MACE-MPA-0 (machine-learned potential) run on Ti5SnIn2O2 (space group I4/mmm) (remark: doubtful: the cell and its end members may not have kept one structure) finished: mixing enthalpy with respect to Pm-3m Ti3InO and Pm-3m Sn3InO = 42.71 meV atom⁻¹
DFT (LDA) run on TiSn5In2O2 (space group I4/mmm) (remark: doubtful: it includes the strain energy of another functional's geometry) finished: mixing enthalpy with respect to Pm-3m Ti3InO and Pm-3m Sn3InO = 22.22 meV atom⁻¹